Calculations on P2 S8 (space group #9) with r2SCAN+D4 yield a crystal density of 2.17 g/cm3 and a formation energy with respect to competing phases of 90 meV atom⁻¹.
With GGA-PBEsol, we obtain for Hf1 O3 Ra1 (space group #221) a volume per atom of 14.8 Å³ per atom.
Calculations on Co2 Mn1 Ni1 Sc2 (space group #12) with r²SCAN yield a calculated E_gap of 0.00 eV.
Calculations on B3PS6 (space group R3) with HSE yield a calculated E_gap of 2.81 eV.
With HSE, we obtain for Pb1 S2 Sn1 (space group #11) a calculated Eg^dir of 1.54 eV.
With r²SCAN, we obtain for KNaGdTaO5 (space group P4/nmm) a highest magnetic moment on any atom of 6.90 μ_B, a saturation magnetic polarisation Js of 0.62 T and an energy by which FM order is favored over the best competing order of 0.0 meV per magnetic atom.
Calculations on Cu1 Ir1 Te2 (space group #156) with HSE yield a calculated E_gap of 0.00 eV.
With GGA-PBE, we obtain for Cr2 Ir1 Pt5 (space group #65) a magnetic moment per atom of 0.61 μ_B/atom.
Calculations on C3H3S2I (space group #11) with r2SCAN+D4 yield a calculated E_gap of 1.48 eV.
Calculations on Co1 Cu1 K1 S2 (space group #66) with GGA-PBE yield a highest magnetic moment on any atom of 1.94 μ_B, a saturation magnetic polarisation Js of 0.00 T, a magnitude of the spin polarization at the Fermi level of 0.0 % and an energy by which FM order is favored over the best competing order of -21 meV per magnetic atom.
With r²SCAN, we obtain for Rh3In2S2 shandite a volume per atom of 17.8 Å³ per atom.
With r2SCAN+U, we obtain for Cr4 H3 O8 (space group #6) an enthalpy of formation of -1.94 eV atom⁻¹.
Calculations on P4 Ta1 Ti3 (space group #156) with r²SCAN yield a magnetic moment per atom of 0.00 μ_B/atom.
Calculations on GeSi2O6 (space group C2) with r²SCAN yield an enthalpy of formation of -2.59 eV atom⁻¹.
With r²SCAN, we obtain for Ac2 Pt3 Si1 (space group #191) a magnetic moment per atom of 0.00 μ_B/atom.
With r²SCAN, we obtain for Au1 Pd1 Sb4 (space group #38) a volume per atom of 25.3 Å³ per atom.